Relaxed structures from a DFT study of interstitial Cu at the 90° Shockley partial in Ge (Fd-3m)

They can include metastable forms and reference structures, such as a clean host or a free molecule. Learned potentials proposed many of the starting structures, and made any amorphous part.

The defect in the dipole's cell (CuGe576, net moment 1 μB), relaxed in r2SCAN:
577
Lattice="19.6666 -19.7399 -0.006 21.9507 19.7399 -0.0039 0 0 16.0607" pbc="T T T"
Ge 17.184 -13.567 0.029
Ge 24.112 -13.551 0.037
Ge 19.497 -12.74 0.029
Ge 26.379 -12.673 0.033
Ge 12.451 -10.279 0.022
Ge 7.799 -6.94 0.046
Ge 10.132 -6.04 0.042
Ge 37.455 0.396 0.045
Ge 36.959 2.836 0.045
Ge 32.038 3.582 -0.007
Ge 32.055 6.09 0.015
Ge 34.392 6.957 0.014
Ge 27.409 9.462 -0.002
Ge 29.747 10.298 0.026
Ge 15.852 12.686 0.041
Ge 22.721 12.734 0.021
Ge 18.129 13.532 0.014
Ge 25.029 13.565 0.035
Ge 18.048 15.975 0.036
Ge 21.942 -16.855 0.078
Ge 17.302 -16.025 0.061
Ge 10.123 -3.517 0.064
Ge 33.305 -3.022 0.108
Ge 5.286 -2.868 0.096
Ge 39.756 -0.433 0.086
Ge 9.037 3.029 0.113
Ge 4.544 3.733 0.09
Ge 24.932 16.026 0.068
Ge 20.311 16.84 0.057
Ge 4.95 -0.408 0.242
Ge 2.598 0.423 0.159
Ge 9.488 0.65 0.533
Ge 33.83 -0.678 0.606
Ge 11.859 0.665 1.498
Ge 36.098 -0.607 1.793
Ge 30.15 -0.465 1.843
Ge 16.447 -0.418 1.778
Ge 18.804 0.408 1.848
Ge 25.754 0.417 1.815
Ge 27.546 -6.152 1.949
Ge 20.771 -3.713 1.917
Ge 27.631 -3.705 1.933
Ge 13.731 -3.632 1.9
Ge 16.133 -2.867 1.902
Ge 23.105 -2.867 1.917
Ge 23.392 -0.413 1.853
Ge 19.094 2.86 1.905
Ge 26.058 2.869 1.92
Ge 12.304 3.047 1.868
Ge 28.453 3.649 1.932
Ge 21.425 3.703 1.919
Ge 14.616 3.753 1.888
Ge 14.675 6.193 1.931
Ge 10.118 7.103 1.945
Ge 13.593 -13.641 2.037
Ge 20.663 -13.567 2.04
Ge 15.951 -12.804 2.029
Ge 22.957 -12.73 2.038
Ge 15.945 -10.313 2.002
Ge 22.923 -10.273 1.999
Ge 29.775 -10.223 1.951
Ge 18.282 -9.483 1.993
Ge 11.283 -9.423 2.033
Ge 25.216 -9.422 1.993
Ge 32.085 -7.08 1.953
Ge 18.324 -7.01 1.957
Ge 25.243 -6.974 1.962
Ge 11.303 -6.913 2.037
Ge 20.657 -6.178 1.953
Ge 13.663 -6.118 1.957
Ge 29.945 -2.927 1.968
Ge 35.625 3.569 2.03
Ge 28.529 6.132 1.972
Ge 21.539 6.164 1.955
Ge 30.887 6.93 2.035
Ge 16.978 6.989 1.955
Ge 23.867 6.995 1.966
Ge 17.004 9.432 1.994
Ge 30.912 9.437 2.034
Ge 23.907 9.459 1.998
Ge 12.428 10.243 1.953
Ge 19.295 10.273 1.998
Ge 26.234 10.282 2.01
Ge 19.264 12.727 2.032
Ge 26.215 12.754 2.039
Ge 21.559 13.551 2.034
Ge 18.487 -16.868 2.069
Ge 20.774 -16.023 2.079
Ge 34.37 -6.291 2.065
Ge 6.589 -6.143 2.059
Ge 34.335 -3.871 2.131
Ge 6.513 -3.669 2.092
Ge 36.586 -2.998 2.066
Ge 8.831 -2.767 2.11
Ge 40.768 0.414 2.126
Ge 33.073 2.775 2.113
Ge 5.688 2.894 2.108
Ge 7.909 3.825 2.109
Ge 7.849 6.257 2.051
Ge 21.46 16.002 2.064
Ge 23.743 16.849 2.083
Ge 1.491 -0.427 2.163
Ge 32.447 0.341 2.321
Ge 6.053 0.442 2.277
Ge 8.433 -0.324 2.471
Cu 34.933 1.256 2.902
Ge 12.93 -0.312 3.58
Ge 15.327 0.422 3.76
Ge 29.028 0.37 3.832
Ge 17.281 -3.706 3.915
Ge 24.203 -3.704 3.933
Ge 19.641 -2.882 3.921
Ge 26.514 -2.877 3.929
Ge 12.562 -2.763 3.899
Ge 19.923 -0.427 3.86
Ge 26.714 -0.421 3.882
Ge 22.273 0.421 3.871
Ge 15.666 2.868 3.888
Ge 22.554 2.875 3.925
Ge 17.985 3.69 3.916
Ge 24.91 3.706 3.934
Ge 11.257 3.933 3.901
Ge 11.26 6.335 3.941
Ge 13.574 7.039 3.942
Ge 17.154 -13.6 4.041
Ge 19.473 -12.764 4.037
Ge 26.37 -12.69 4.047
Ge 12.446 -10.292 4.036
Ge 19.449 -10.298 4.005
Ge 26.339 -10.256 4.004
Ge 14.786 -9.462 4.005
Ge 21.763 -9.463 3.999
Ge 28.629 -9.442 3.962
Ge 14.822 -6.974 3.967
Ge 21.796 -7.002 3.966
Ge 28.631 -7.023 3.955
Ge 30.946 -6.318 3.954
Ge 17.176 -6.174 3.959
Ge 24.105 -6.16 3.964
Ge 30.959 -3.914 3.959
Ge 29.54 2.803 3.986
Ge 18.09 6.148 3.958
Ge 25.021 6.171 3.97
Ge 20.4 6.986 3.967
Ge 27.371 6.98 3.986
Ge 20.437 9.445 4.001
Ge 13.577 9.46 3.964
Ge 27.409 9.462 4.014
Ge 15.875 10.247 4.012
Ge 22.747 10.276 4.01
Ge 29.748 10.294 4.044
Ge 22.718 12.737 4.043
Ge 18.113 13.549 4.049
Ge 21.937 -16.862 4.093
Ge 17.258 -16.071 4.061
Ge 24.104 -13.561 4.051
Ge 7.801 -6.943 4.061
Ge 10.133 -6.042 4.058
Ge 10.124 -3.519 4.078
Ge 33.178 -3.003 4.132
Ge 5.283 -2.871 4.113
Ge 39.556 -0.45 4.073
Ge 37.059 0.349 4.063
Ge 36.855 2.85 4.087
Ge 9.039 3.028 4.128
Ge 4.539 3.726 4.104
Ge 32.029 6.085 4.082
Ge 34.379 6.937 4.057
Ge 15.849 12.676 4.069
Ge 25.028 13.563 4.051
Ge 18.042 16.002 4.108
Ge 24.929 16.023 4.085
Ge 20.309 16.847 4.076
Ge 2.588 0.418 4.179
Ge 31.973 3.58 4.151
Ge 4.943 -0.411 4.261
Ge 9.494 0.65 4.549
Ge 32.585 -0.648 4.595
Ge 11.864 0.665 5.514
Ge 30.261 -0.671 5.639
Ge 16.446 -0.419 5.794
Ge 27.562 -3.771 5.94
Ge 20.767 -3.71 5.937
Ge 13.732 -3.633 5.915
Ge 29.863 -3.057 5.935
Ge 16.134 -2.869 5.917
Ge 23.096 -2.867 5.939
Ge 23.334 -0.411 5.906
Ge 18.806 0.405 5.864
Ge 25.66 0.435 5.896
Ge 19.094 2.857 5.921
Ge 12.305 3.048 5.884
Ge 21.425 3.701 5.937
Ge 14.617 3.754 5.903
Ge 14.675 6.194 5.946
Ge 15.986 -12.756 6.046
Ge 22.944 -12.744 6.049
Ge 15.966 -10.282 6.016
Ge 22.908 -10.29 6.012
Ge 29.774 -10.225 5.966
Ge 18.296 -9.464 6.008
Ge 25.199 -9.446 6.007
Ge 32.084 -7.09 5.971
Ge 18.331 -6.998 5.972
Ge 25.217 -7.004 5.975
Ge 20.66 -6.172 5.97
Ge 27.515 -6.203 5.96
Ge 13.664 -6.12 5.972
Ge 26.026 2.88 5.958
Ge 28.413 3.676 5.989
Ge 21.539 6.162 5.97
Ge 28.515 6.15 6.008
Ge 16.978 6.987 5.972
Ge 23.868 6.993 5.983
Ge 10.119 7.101 5.961
Ge 17.003 9.429 6.013
Ge 23.908 9.457 6.013
Ge 12.431 10.236 5.974
Ge 19.294 10.271 6.013
Ge 26.235 10.281 6.026
Ge 19.26 12.725 6.049
Ge 18.46 -16.872 6.081
Ge 20.755 -16.034 6.087
Ge 13.657 -13.582 6.069
Ge 20.649 -13.578 6.051
Ge 11.283 -9.426 6.05
Ge 11.305 -6.915 6.052
Ge 34.355 -6.248 6.061
Ge 6.591 -6.145 6.074
Ge 34.295 -3.815 6.126
Ge 6.516 -3.671 6.106
Ge 36.52 -2.903 6.1
Ge 8.834 -2.769 6.123
Ge 40.68 0.403 6.098
Ge 33.352 2.794 6.124
Ge 5.689 2.894 6.121
Ge 35.669 3.687 6.094
Ge 7.91 3.825 6.122
Ge 7.849 6.256 6.065
Ge 30.874 6.946 6.08
Ge 30.908 9.447 6.061
Ge 26.217 12.753 6.054
Ge 21.55 13.561 6.053
Ge 21.452 16.016 6.089
Ge 23.738 16.852 6.096
Ge 36.092 -0.458 6.19
Ge 1.437 -0.43 6.152
Ge 6.06 0.443 6.286
Ge 8.436 -0.325 6.484
Ge 33.74 0.358 6.466
Ge 12.931 -0.312 7.598
Ge 29.238 0.315 7.701
Ge 26.848 -0.421 7.832
Ge 15.329 0.422 7.778
Ge 17.279 -3.705 7.934
Ge 24.211 -3.696 7.95
Ge 19.638 -2.882 7.942
Ge 26.525 -2.87 7.937
Ge 12.565 -2.763 7.914
Ge 19.904 -0.426 7.893
Ge 22.243 0.425 7.917
Ge 15.664 2.87 7.905
Ge 17.984 3.686 7.932
Ge 11.256 3.932 7.916
Ge 19.46 -10.282 8.021
Ge 26.337 -10.259 8.018
Ge 14.792 -9.456 8.021
Ge 21.771 -9.454 8.016
Ge 28.628 -9.446 7.978
Ge 14.824 -6.97 7.984
Ge 21.802 -6.994 7.983
Ge 28.63 -7.028 7.97
Ge 30.945 -6.32 7.971
Ge 17.178 -6.172 7.976
Ge 24.112 -6.155 7.979
Ge 30.946 -3.918 7.953
Ge 29.62 2.771 7.951
Ge 22.544 2.878 7.952
Ge 24.897 3.714 7.968
Ge 18.09 6.143 7.972
Ge 25.015 6.178 7.994
Ge 11.26 6.334 7.957
Ge 13.575 7.036 7.96
Ge 20.399 6.984 7.981
Ge 27.363 6.992 8.015
Ge 20.437 9.443 8.014
Ge 13.578 9.455 7.983
Ge 27.407 9.47 8.037
Ge 15.869 10.263 8.019
Ge 22.747 10.276 8.023
Ge 21.932 -16.861 8.1
Ge 17.281 -16.029 8.084
Ge 17.179 -13.567 8.058
Ge 24.101 -13.564 8.063
Ge 19.492 -12.744 8.055
Ge 26.368 -12.692 8.06
Ge 12.45 -10.282 8.057
Ge 7.801 -6.938 8.081
Ge 10.134 -6.042 8.073
Ge 10.127 -3.519 8.093
Ge 33.168 -3.005 8.148
Ge 5.287 -2.867 8.122
Ge 39.617 -0.423 8.141
Ge 36.92 2.875 8.095
Ge 9.038 3.029 8.142
Ge 32.066 3.525 8.108
Ge 4.536 3.724 8.115
Ge 32.063 6.05 8.08
Ge 34.395 6.955 8.07
Ge 29.747 10.301 8.067
Ge 15.837 12.698 8.066
Ge 22.72 12.737 8.052
Ge 18.108 13.558 8.056
Ge 25.029 13.567 8.063
Ge 18.013 16.011 8.1
Ge 24.934 16.028 8.095
Ge 20.282 16.856 8.097
Ge 2.583 0.418 8.159
Ge 37.253 0.411 8.155
Ge 4.94 -0.409 8.258
Ge 32.692 -0.625 8.576
Ge 9.492 0.651 8.562
Ge 11.86 0.665 9.53
Ge 30.345 -0.647 9.619
Ge 16.44 -0.418 9.817
Ge 27.592 -3.747 9.948
Ge 13.731 -3.632 9.932
Ge 29.902 -3.031 9.941
Ge 16.132 -2.868 9.935
Ge 23.396 -0.41 9.903
Ge 18.796 0.407 9.893
Ge 25.757 0.419 9.867
Ge 19.087 2.859 9.941
Ge 12.303 3.048 9.9
Ge 14.614 3.756 9.922
Ge 15.972 -10.275 10.033
Ge 22.919 -10.278 10.028
Ge 29.776 -10.223 9.983
Ge 18.302 -9.458 10.024
Ge 25.209 -9.435 10.022
Ge 32.09 -7.085 9.987
Ge 18.336 -6.993 9.989
Ge 25.231 -6.991 9.991
Ge 20.667 -6.167 9.987
Ge 27.531 -6.185 9.975
Ge 13.665 -6.117 9.988
Ge 20.775 -3.706 9.954
Ge 23.108 -2.862 9.955
Ge 26.065 2.871 9.958
Ge 28.467 3.645 9.965
Ge 21.416 3.703 9.959
Ge 28.536 6.129 10.006
Ge 14.673 6.197 9.966
Ge 21.535 6.164 9.988
Ge 16.977 6.989 9.982
Ge 23.861 6.998 10.002
Ge 10.119 7.102 9.977
Ge 17.003 9.432 10.017
Ge 23.906 9.461 10.03
Ge 12.433 10.24 9.99
Ge 19.294 10.273 10.022
Ge 26.231 10.29 10.043
Ge 18.486 -16.851 10.094
Ge 20.775 -16.018 10.101
Ge 13.668 -13.585 10.078
Ge 20.665 -13.563 10.067
Ge 15.995 -12.748 10.063
Ge 22.957 -12.732 10.065
Ge 11.286 -9.421 10.067
Ge 11.305 -6.911 10.07
Ge 34.364 -6.245 10.076
Ge 6.588 -6.136 10.088
Ge 34.308 -3.812 10.135
Ge 6.516 -3.664 10.119
Ge 36.538 -2.896 10.109
Ge 8.834 -2.766 10.136
Ge 40.783 0.429 10.116
Ge 33.385 2.766 10.141
Ge 5.687 2.895 10.134
Ge 35.699 3.681 10.097
Ge 7.909 3.826 10.138
Ge 7.848 6.257 10.08
Ge 30.898 6.922 10.077
Ge 30.917 9.434 10.071
Ge 19.265 12.727 10.052
Ge 26.215 12.76 10.069
Ge 21.557 13.561 10.061
Ge 21.46 16.017 10.09
Ge 23.747 16.854 10.106
Ge 1.5 -0.42 10.165
Ge 36.177 -0.442 10.202
Ge 6.056 0.444 10.29
Ge 8.432 -0.324 10.495
Ge 33.799 0.325 10.511
Ge 12.924 -0.312 11.616
Ge 29.3 0.331 11.705
Ge 26.899 -0.415 11.846
Ge 15.319 0.422 11.796
Ge 17.284 -3.702 11.949
Ge 12.561 -2.763 11.93
Ge 19.931 -0.425 11.902
Ge 22.288 0.421 11.918
Ge 15.662 2.868 11.921
Ge 17.979 3.692 11.949
Ge 11.254 3.935 11.933
Ge 19.469 -10.273 12.037
Ge 26.343 -10.251 12.035
Ge 14.796 -9.45 12.037
Ge 21.78 -9.445 12.032
Ge 28.634 -9.437 11.994
Ge 14.827 -6.966 12.001
Ge 21.813 -6.986 11.999
Ge 28.64 -7.017 11.985
Ge 30.955 -6.308 11.987
Ge 17.181 -6.168 11.991
Ge 24.124 -6.145 11.995
Ge 30.967 -3.905 11.968
Ge 24.23 -3.687 11.964
Ge 19.645 -2.878 11.957
Ge 26.551 -2.859 11.951
Ge 29.649 2.783 11.962
Ge 22.556 2.877 11.958
Ge 24.913 3.705 11.965
Ge 18.086 6.15 11.987
Ge 25.021 6.171 12
Ge 11.259 6.337 11.975
Ge 13.572 7.046 11.979
Ge 20.397 6.986 11.996
Ge 27.37 6.981 12.01
Ge 20.437 9.444 12.025
Ge 13.576 9.469 12.005
Ge 27.409 9.464 12.043
Ge 15.876 10.253 12.029
Ge 22.746 10.279 12.039
Ge 21.941 -16.855 12.118
Ge 17.306 -16.014 12.101
Ge 17.195 -13.554 12.073
Ge 24.107 -13.556 12.081
Ge 19.505 -12.733 12.07
Ge 26.373 -12.685 12.078
Ge 12.456 -10.281 12.071
Ge 7.799 -6.936 12.089
Ge 10.132 -6.038 12.088
Ge 10.123 -3.516 12.109
Ge 5.287 -2.866 12.138
Ge 39.713 -0.419 12.126
Ge 37.396 0.434 12.1
Ge 36.955 2.882 12.097
Ge 32.1 3.523 12.115
Ge 4.543 3.731 12.132
Ge 32.078 6.051 12.094
Ge 34.41 6.955 12.08
Ge 29.747 10.303 12.069
Ge 15.856 12.682 12.069
Ge 22.721 12.739 12.066
Ge 18.124 13.55 12.063
Ge 25.029 13.568 12.079
Ge 18.041 16 12.096
Ge 24.935 16.028 12.11
Ge 20.306 16.853 12.1
Ge 33.201 -3.027 12.175
Ge 2.613 0.426 12.182
Ge 9.036 3.03 12.159
Ge 4.958 -0.405 12.276
Ge 32.791 -0.649 12.648
Ge 9.489 0.651 12.575
Ge 11.855 0.665 13.548
Ge 30.42 -0.622 13.634
Ge 16.444 -0.418 13.825
Ge 13.73 -3.632 13.947
Ge 16.132 -2.868 13.949
Ge 23.422 -0.408 13.92
Ge 18.802 0.408 13.895
Ge 25.793 0.42 13.883
Ge 12.303 3.046 13.915
Ge 14.614 3.755 13.935
Ge 15.977 -10.269 14.048
Ge 22.924 -10.272 14.046
Ge 29.78 -10.212 14.001
Ge 18.306 -9.453 14.04
Ge 25.216 -9.426 14.039
Ge 32.093 -7.05 14.017
Ge 18.34 -6.989 14.004
Ge 25.243 -6.98 14.008
Ge 20.671 -6.163 14.002
Ge 27.546 -6.17 13.991
Ge 13.664 -6.118 14.004
Ge 20.784 -3.702 13.968
Ge 27.614 -3.731 13.966
Ge 29.926 -2.994 13.951
Ge 23.12 -2.858 13.969
Ge 19.093 2.861 13.952
Ge 26.065 2.874 13.965
Ge 21.424 3.704 13.967
Ge 28.457 3.655 13.961
Ge 28.53 6.137 14.012
Ge 14.674 6.194 13.978
Ge 21.538 6.165 14
Ge 16.976 6.992 14
Ge 23.867 6.993 14.01
Ge 10.121 7.111 13.995
Ge 17.003 9.435 14.036
Ge 23.908 9.457 14.041
Ge 12.431 10.266 14.015
Ge 19.298 10.267 14.036
Ge 18.492 -16.855 14.114
Ge 20.78 -16.017 14.121
Ge 13.685 -13.579 14.089
Ge 20.666 -13.561 14.086
Ge 16.007 -12.74 14.077
Ge 22.959 -12.728 14.084
Ge 11.285 -9.419 14.077
Ge 11.304 -6.91 14.083
Ge 34.391 -6.274 14.081
Ge 6.589 -6.141 14.103
Ge 34.363 -3.854 14.137
Ge 6.514 -3.667 14.136
Ge 36.577 -2.901 14.096
Ge 36.37 -0.425 14.106
Ge 40.813 0.427 14.134
Ge 35.732 3.688 14.106
Ge 7.851 6.263 14.098
Ge 30.884 6.946 14.067
Ge 30.911 9.449 14.074
Ge 26.234 10.282 14.054
Ge 19.272 12.716 14.063
Ge 26.216 12.755 14.083
Ge 21.56 13.559 14.077
Ge 21.466 16.014 14.103
Ge 23.751 16.855 14.123
Ge 8.831 -2.765 14.154
Ge 1.523 -0.418 14.183
Ge 33.428 2.777 14.152
Ge 5.688 2.899 14.152
Ge 7.909 3.83 14.154
Ge 6.053 0.447 14.317
Ge 34.064 0.367 14.442
Ge 8.431 -0.322 14.513
Ge 12.93 -0.312 15.627
Ge 29.372 0.348 15.741
Ge 15.326 0.422 15.808
Ge 12.561 -2.762 15.945
Ge 19.922 -0.425 15.908
Ge 26.943 -0.419 15.867
Ge 22.274 0.423 15.916
Ge 15.665 2.869 15.933
Ge 11.255 3.933 15.947
Ge 21.777 -9.448 16.048
Ge 28.65 -9.405 16.011
Ge 14.825 -6.97 16.016
Ge 21.811 -6.987 16.014
Ge 28.669 -6.974 16.006
Ge 17.178 -6.172 16.006
Ge 30.981 -6.206 16.016
Ge 24.125 -6.144 16.01
Ge 31.002 -3.763 16.012
Ge 17.282 -3.705 15.962
Ge 24.236 -3.685 15.98
Ge 19.641 -2.88 15.967
Ge 26.563 -2.858 15.971
Ge 29.622 2.809 15.961
Ge 22.558 2.877 15.97
Ge 17.983 3.692 15.962
Ge 24.915 3.706 15.977
Ge 18.089 6.15 16.002
Ge 25.021 6.172 16.015
Ge 11.26 6.335 15.988
Ge 13.575 7.038 15.99
Ge 20.4 6.988 16.012
Ge 27.372 6.978 16.026
Ge 20.437 9.447 16.045
Ge 13.58 9.458 16.012
Ge 19.464 -10.279 16.053
Ge 26.356 -10.232 16.051
Ge 14.792 -9.456 16.051
Ge 15.876 10.254 16.052
Ge 22.748 10.275 16.052
